Relaxed structures from a DFT study of the reaction In-O + NH3 → In-NH2 + H-O of one molecule with one In-O bond in amorphous In2O3

They can include metastable forms, forms that only their symmetry keeps from distorting, and reference structures, such as a clean host or a free molecule. Many lattices were held, and may come from another functional. Learned potentials proposed many of the starting structures, and made any amorphous part.

A cell of the film after the reaction (3 H, 42 In, 1 N and 63 O atoms), relaxed in r2SCAN+rVV10:
109
Lattice="11.0326 0.1189 -0.1211 0.1202 11.4034 -0.1366 -0.1226 -0.1391 10.7845" pbc="T T T"
O 10.925 0.183 -0.117
In 6.111 0.42 -0.057
In 10.439 7.004 0.009
H 8.662 10.832 0.077
O 9.851 3.245 0.215
H 8.715 0.97 0.494
O 3.959 2.939 0.488
In 5.042 6.315 0.459
In 0.705 9.668 0.523
In 2.331 4.345 0.562
O 1.396 7.591 0.609
O 4.252 11.405 0.691
In 7.932 3.21 0.788
O 6.292 4.593 1.018
O 6.849 7.262 1.142
O 9.819 9.011 1.136
O 4.235 8.221 1.245
O 6.978 10.119 1.205
In 0.087 1.753 1.266
O 9.47 6.213 1.62
O 6.569 1.759 1.78
O 3.576 5.572 2.038
In 5.032 3.214 2.238
O 1.06 3.769 2.174
O 9.535 1.073 2.391
In 2.401 7.62 2.396
O 1.834 9.766 2.351
In 5.978 8.753 2.491
In 8.633 10.63 2.465
H 6.98 1.329 2.555
In 3.411 11.365 2.608
O 8.538 3.817 2.721
In 7.371 5.662 2.658
O 1.384 1.109 2.818
In 10.51 4.995 2.926
In 9.723 7.928 3.088
O 4.099 1.83 3.485
O 0.57 6.863 3.526
O 7.848 8.873 3.515
O 5.038 10.263 3.612
O 5.907 6.971 3.703
O 5.828 4.332 3.817
In 1.897 2.888 3.934
O 10.172 9.889 3.957
In 0.847 10.899 4.024
In 9.099 2.27 4.128
In 4.195 5.746 4.16
O 8.795 6.272 4.163
O 7.661 0.493 4.255
O 3.195 7.616 4.319
O 10.695 3.717 4.55
O 2.318 4.854 4.729
O 2.762 11.1 4.678
In 5.618 0.644 4.761
In 7.252 7.527 5.237
O 10.461 0.918 5.253
In 3.837 9.411 5.353
In 1.352 7 5.542
In 9.128 10.824 5.671
O 2.261 2.253 5.856
O 8.222 3.179 5.86
In 6.253 4.093 5.896
O 5.45 2.159 6.131
In 9.647 4.861 6.229
O 4.575 5.333 6.241
O 1.903 8.937 6.191
O 8.171 9.039 6.308
O 10.513 6.795 6.426
O 5.467 8.307 6.429
O 5.01 10.93 6.374
O 7.545 5.889 6.516
In 2.527 4.239 6.78
In 0.521 1.668 6.93
In 3.77 1.25 7.112
O 2.321 6.248 7.318
O 10.534 10.266 7.276
O 7.762 0.311 7.379
O 0.445 3.783 7.354
In 6.567 9.977 7.529
In 4.477 6.898 7.647
In 9.649 8.227 7.726
In 7.839 2.393 7.911
O 1.932 0.425 7.954
In 1.531 9.732 8.036
O 6.237 3.975 8.058
O 9.962 1.773 8.221
O 3.252 3.016 8.253
O 8.963 4.282 8.311
In 7.421 5.619 8.603
O 3.275 8.223 8.78
O 8.349 9.473 8.888
In 9.569 11.301 8.863
O 4.591 0.953 9.177
In 10.727 3.575 9.219
O 0.279 8.202 9.178
In 1.856 6.708 9.323
O 5.852 6.813 9.296
O 8.766 6.98 9.433
In 4.908 3.184 9.464
O 5.805 9.75 9.5
O 6.833 2.3 9.903
O 3.457 5.366 9.979
O 2.151 10.276 10.008
In 2.667 0.942 10.052
O 0.587 5.198 10.178
In 7.374 8.444 10.412
In 3.969 9.365 10.392
O 1.271 2.393 10.469
N 8.129 0.195 10.63

A cell of the film with the gas or its products, at a minimum along the reaction's path (3 H, 42 In, 1 N and 63 O atoms), relaxed in r2SCAN+rVV10:
109
Lattice="11.1558 -0.2414 0.0175 -0.2444 11.0347 -0.1918 0.016 -0.192 11.0832" pbc="T T T"
O 10.348 3.367 0.006
In 3.557 5.603 0.02
O 7.788 5.628 0.195
In 4.421 0.863 0.252
O 2.488 10.45 0.292
O 0.366 1.11 0.463
In 6.56 9.63 0.528
O 2.645 7.507 0.757
O 2.807 2.162 0.852
In 9.641 10.682 0.892
In 6.572 3.918 0.967
In 8.937 7.235 1.031
O 5.544 7.777 1.075
O 2.015 4.712 1.157
In 0.803 6.461 1.448
O 5.41 2.238 1.674
O 4.981 10.506 1.697
O 10.751 7.904 1.815
O 8.226 9.347 1.791
O 4.851 5.058 1.86
In 9.859 3.182 2.012
In 1.75 0.712 2.115
In 3.743 8.774 2.102
O 10.303 5.189 2.23
O 9.051 1.269 2.315
In 3.512 3.451 2.331
O 7.872 3.88 2.61
O -0.231 10.786 2.705
O 7.955 6.886 2.915
O 0.523 2.562 3.092
In 5.963 6.384 3.121
O 2.395 10.039 3.13
In 5.498 0.883 3.389
In 0.521 8.958 3.441
O 1.479 7.038 3.498
O 3.399 1.548 3.563
O 4.444 7.698 3.783
In 8.024 8.908 3.857
In 9.72 6.011 3.983
In 10.164 0.999 4.085
O 2.954 4.314 4.148
O 6.302 10.426 4.343
In 7.411 3.616 4.567
O 9.887 8.024 4.638
O 5.729 4.986 4.746
In 2.977 6.432 4.731
O 6.013 2.111 5.019
In 1.243 3.333 4.997
O 10.852 4.482 5.009
O 8.92 10.495 4.969
In 2.576 0.331 5.183
O 6.914 7.753 5.281
O 1.066 9.55 5.427
O 0.578 1.248 5.549
O 8.848 2.27 5.479
In 4.438 3.507 5.516
O 8.475 5.204 5.499
H 0.766 7.546 5.544
In 5.249 8.984 5.57
H 0.275 5.965 5.694
In 7.61 0.556 6.205
N 0.51 6.855 6.247
O 3.825 10.499 6.193
O 3.042 2.17 6.292
In 10.178 9.483 6.325
O 3.709 7.774 6.418
O 2.878 5.318 6.542
H 10.765 6.912 6.64
In 9.713 3.912 6.8
In 7.756 6.54 6.854
O 0.812 3.556 7.104
In 2.155 9.065 7.143
O 6.383 9.862 7.253
In 0.125 1.523 7.621
O 4.818 4.021 7.554
In 4.455 6.17 7.637
O 9.22 8.006 7.635
O 0.417 10.439 7.748
O 9.197 -0.096 7.818
O 6.815 1.456 7.957
In 1.312 5.515 7.976
O 7.9 4.626 8.125
O 6.275 7.005 8.146
In 5.073 -0.014 8.315
In 3.082 2.83 8.292
O 10.406 5.445 8.27
O 9.811 2.55 8.449
In 7.877 9.342 8.693
O 2.92 10.108 8.744
In 6.298 3.341 8.809
O 1.55 7.665 8.759
O 1.538 1.702 9.197
In 10.622 7.497 9.279
In 8.493 1.29 9.384
O 4.551 1.731 9.423
O 2.335 4.415 9.513
O 4.163 6.83 9.615
In 1.018 10.75 9.813
In 9.264 4.493 9.902
O 5.17 10.022 10.086
In 3.205 8.584 10.153
O 5.383 4.548 10.348
In 6.288 6.542 10.263
O 7.778 8.027 10.333
O 10.515 9.288 10.308
O 7.612 2.849 10.414
O 8.244 -0.311 10.64
O 10.465 6.135 10.812
In 1.19 2.945 10.916

A cell of the film with the gas or its products, at a minimum along the reaction's path (3 H, 42 In, 1 N and 63 O atoms), relaxed in r2SCAN+rVV10:
109
Lattice="11.1558 -0.2414 0.0175 -0.2444 11.0347 -0.1918 0.016 -0.192 11.0832" pbc="T T T"
In 1.249 3.106 -0.035
O 10.455 3.533 0.027
In 3.556 5.698 0.062
In 4.421 0.933 0.238
O 7.736 5.709 0.179
O 2.553 10.433 0.232
O 2.458 7.515 0.419
O 0.318 1.141 0.46
In 6.472 9.73 0.48
O 5.13 8.052 0.576
In 9.523 10.773 0.857
In 6.584 3.987 0.983
In 8.814 7.402 0.976
O 2.833 2.142 1.073
O 2.116 4.75 1.307
In 0.742 6.493 1.362
O 4.883 10.569 1.629
O 5.463 2.302 1.708
O 8.126 9.375 1.77
O 4.926 5.156 1.941
In 9.916 3.171 1.99
In 3.462 8.8 1.985
In 1.623 0.724 2.088
O 10.454 7.569 2.254
O 9.03 1.329 2.383
In 3.571 3.561 2.464
O 7.991 4.003 2.564
O 10.776 4.933 2.604
O 10.785 10.489 2.654
O 7.879 6.892 2.865
O 1.863 7.58 2.938
O 0.566 2.495 3.107
O 2.336 10.334 3.123
In 5.541 0.853 3.346
In 6.006 6.282 3.46
In 0.418 9.026 3.507
O 4.493 7.75 3.578
In 8.009 8.879 3.849
O 3.652 1.853 3.925
In 9.675 6.018 3.924
In 10.184 0.97 4.129
O 6.315 10.315 4.205
O 2.91 4.452 4.357
In 7.476 3.479 4.465
In 2.845 6.595 4.461
O 5.707 4.665 4.738
O 9.783 7.953 4.845
O 6.206 1.915 5.04
In 1.103 3.5 4.965
O 8.899 10.487 4.961
In 2.533 0.378 5.221
O 6.824 7.615 5.22
O 10.819 4.611 5.377
O 8.362 5.174 5.394
H 0.352 7.614 5.374
In 5.18 8.944 5.389
O 0.85 9.754 5.439
O 8.923 2.252 5.47
In 4.471 3.16 5.528
O 0.67 1.429 5.558
N 1.126 7.053 5.727
H 0.624 6.153 5.878
O 3.587 10.159 6.012
In 7.54 0.521 6.175
O 3.843 7.537 6.204
In 10.032 9.483 6.451
O 3.551 1.663 6.747
H 2.311 6.308 6.662
In 9.506 3.893 6.844
In 7.836 6.543 6.817
O 2.677 5.472 7.004
In 2.053 8.791 6.966
O 6.095 9.957 7.064
O 1.208 3.442 7.239
O 4.769 4.032 7.483
In 4.611 6.131 7.509
In 0.291 1.567 7.687
O 9.066 8.031 7.728
O 8.874 -0.25 7.819
O 6.749 1.518 7.91
O 0.207 10.519 7.864
In 4.759 0.133 8.059
O 7.787 4.636 8.097
O 6.356 7.163 8.109
O 10.264 5.394 8.294
O 9.836 2.469 8.39
In 3.05 2.907 8.373
In 1.127 5.396 8.379
O 1.284 7.568 8.611
In 7.407 9.281 8.589
O 2.823 9.918 8.587
In 6.21 3.318 8.838
In 8.409 1.248 9.292
O 1.641 1.632 9.344
In 10.477 7.588 9.275
O 4.122 6.73 9.425
O 4.552 1.798 9.485
O 2.302 4.358 9.747
In 1.027 10.644 9.837
O 5.232 10.136 9.863
In 9.177 4.507 9.953
In 3.529 8.622 10.079
In 6.227 6.567 10.198
O 7.685 8.097 10.331
O 7.666 2.896 10.394
O 5.362 4.558 10.38
O 10.589 9.193 10.583
O 8.188 -0.24 10.686
O 10.379 6.22 10.862

A cell of the film after the reaction (3 H, 42 In, 1 N and 63 O atoms), relaxed in r2SCAN+rVV10:
109
Lattice="11.1558 -0.2414 0.0175 -0.2444 11.0347 -0.1918 0.016 -0.192 11.0832" pbc="T T T"
O 10.536 3.671 0.044
O 2.386 10.46 0.105
In 4.409 0.754 0.174
O 7.793 5.609 0.194
In 3.636 5.691 0.162
O 0.172 1.189 0.319
O 2.545 7.527 0.594
In 6.375 9.496 0.584
In 9.407 10.74 0.762
In 6.583 3.787 0.86
O 2.829 2.07 0.995
In 8.785 7.32 1.049
O 5.464 7.542 1.084
O 2.079 4.714 1.326
In 0.75 6.386 1.48
O 5.528 2.058 1.557
O 4.776 10.359 1.709
O 4.878 4.895 1.795
O 8.11 9.315 1.789
In 1.543 0.584 1.876
In 9.797 3.097 1.858
In 3.449 8.672 2.177
O 8.95 1.257 2.314
In 3.512 3.442 2.431
O 10.441 7.413 2.357
O 7.938 3.934 2.461
O 10.717 10.418 2.531
O 0.511 2.386 2.805
O 10.797 4.726 2.824
O 7.865 6.837 2.957
O 2.247 10.287 3.034
In 5.867 6.304 3.056
O 1.808 7.441 3.133
In 5.575 0.801 3.295
In 0.398 9.024 3.509
O 4.424 7.649 3.787
O 3.711 1.837 3.854
In 7.987 8.878 3.882
In 10.19 0.944 4.035
In 9.692 6.049 4.006
O 6.302 10.324 4.231
O 2.838 4.43 4.284
In 7.45 3.563 4.415
In 0.837 3.755 4.353
O 5.668 4.728 4.536
In 2.755 6.592 4.818
O 9.776 8.018 4.859
O 8.892 10.549 4.919
O 6.208 1.961 4.972
In 2.483 0.511 5.069
O 8.989 2.355 5.327
O 0.752 10.006 5.332
O 0.711 1.751 5.379
O 8.385 5.173 5.435
O 6.924 7.794 5.376
In 4.459 3.237 5.455
O 10.971 4.817 5.527
H 0.176 7.743 5.492
In 5.187 8.944 5.462
O 3.548 10.258 5.833
N 1.021 7.396 5.944
In 7.538 0.564 6.107
H 0.674 6.506 6.306
O 3.812 7.713 6.45
In 9.981 9.546 6.459
O 3.538 1.761 6.717
H 2.292 4.556 6.693
In 9.589 3.933 6.813
O 2.707 5.505 6.751
In 7.861 6.597 6.831
In 2.013 9.014 6.903
O 6.003 10.037 7.145
O 1.438 3.623 7.367
O 4.847 4.107 7.438
In 0.494 1.756 7.516
In 4.566 6.199 7.602
O 0.213 10.699 7.739
O 8.798 -0.31 7.77
O 6.884 1.63 7.796
O 9.102 8.051 7.776
In 4.653 0.215 7.881
O 7.936 4.705 8.112
O 6.371 7.133 8.164
O 9.946 2.462 8.292
O 10.427 5.472 8.353
In 1.315 5.561 8.427
In 3.217 2.954 8.479
O 2.796 10.069 8.511
In 7.334 9.274 8.648
In 6.356 3.371 8.73
O 1.431 7.68 8.829
In 8.502 1.214 9.197
O 1.699 1.72 9.31
In 10.494 7.56 9.313
O 4.669 1.693 9.445
O 4.166 6.77 9.57
In 0.911 10.768 9.714
O 2.432 4.445 9.8
In 9.255 4.549 9.929
In 3.181 8.583 9.993
O 5.084 9.795 10.059
In 6.284 6.486 10.243
O 7.798 2.857 10.313
O 5.423 4.483 10.281
O 7.69 8.04 10.382
O 10.542 9.246 10.489
O 8.049 -0.29 10.583
In 1.281 2.93 11.024
O 10.424 6.255 10.959

A cell of the film after the gas was taken out (42 In and 63 O atoms), relaxed in r2SCAN+rVV10:
105
Lattice="11.1558 -0.2414 0.0175 -0.2444 11.0347 -0.1918 0.016 -0.192 11.0832" pbc="T T T"
O 10.338 3.385 0.1
O 7.777 5.635 0.142
In 4.51 1.002 0.212
O 2.675 10.487 0.265
O 0.488 1.048 0.513
O 5.277 8.081 0.535
In 6.682 9.729 0.493
O 2.612 7.516 0.753
O 2.836 2.213 0.861
In 9.742 10.695 0.907
In 6.529 4.013 0.979
In 8.97 7.163 1.118
O 1.989 4.738 1.188
In 0.759 6.499 1.383
O 5.419 2.283 1.683
O 10.793 8.016 1.75
O 5.065 10.512 1.681
O 8.305 9.429 1.777
O 4.927 5.109 1.991
In 1.944 0.58 2.053
In 9.794 3.288 2.088
In 3.806 8.743 2.08
O 9.114 1.295 2.328
In 3.518 3.524 2.321
O 10.19 5.356 2.345
O 7.804 3.907 2.622
O 7.663 7.095 2.725
O -0.077 10.887 2.758
O 2.456 9.929 3.127
In 5.509 0.87 3.368
O 0.255 2.927 3.392
In 0.514 8.975 3.44
O 3.37 1.49 3.524
In 5.998 6.258 3.461
O 1.235 6.927 3.597
O 4.387 7.603 3.731
In 8.018 8.882 3.829
In 10.21 1.022 4.11
O 3.025 4.293 4.185
In 10.325 5.986 4.289
O 6.3 10.386 4.337
In 7.498 3.591 4.591
O 9.893 8.001 4.64
In 2.849 6.43 4.724
O 6.071 2.079 4.974
O 8.945 10.462 4.951
O 5.859 4.941 5.074
In 2.536 0.303 5.173
In 1.302 3.352 5.178
O 6.85 7.66 5.229
O 8.647 5.196 5.395
O 1.075 9.512 5.399
O 8.899 2.277 5.537
In 4.496 3.431 5.536
In 5.237 8.972 5.549
O 0.589 1.223 5.598
O 0.113 5.065 5.681
In 7.635 0.513 6.188
O 3.081 2.123 6.245
O 3.803 10.485 6.184
O 3.706 7.744 6.318
In 10.205 9.382 6.314
O 2.757 5.338 6.518
In 7.729 6.454 6.782
In 9.617 3.887 6.881
In 2.158 9.01 7.105
O 6.375 9.863 7.209
O 0.943 3.331 7.293
O 4.683 4.009 7.578
In 4.393 6.144 7.553
O 9.121 7.988 7.587
In 0.062 1.398 7.693
O 0.431 10.373 7.742
O 9.202 -0.077 7.797
In 1.121 5.414 7.823
O 6.782 1.473 7.903
O 7.784 4.557 8.026
O 6.23 6.968 8.084
In 5.045 0.042 8.233
O 1.177 7.499 8.167
In 2.93 2.833 8.26
O 10.25 5.394 8.299
O 9.806 2.547 8.528
In 7.86 9.346 8.653
In 6.181 3.339 8.812
O 2.985 9.918 8.753
In 10.523 7.465 9.215
O 1.539 1.58 9.255
In 8.409 1.302 9.366
O 4.494 1.783 9.353
O 3.957 6.816 9.449
O 2.18 4.404 9.525
In 1.119 10.63 9.816
In 9.232 4.443 9.935
O 5.341 10.28 10.008
In 6.289 6.549 10.172
O 7.785 8.037 10.295
In 3.711 8.692 10.269
O 10.601 9.237 10.296
O 7.521 2.864 10.402
O 5.305 4.617 10.377
O 8.372 -0.303 10.614
O 10.461 6.125 10.814
In 1.165 2.9 10.926
In 3.431 5.455 10.981
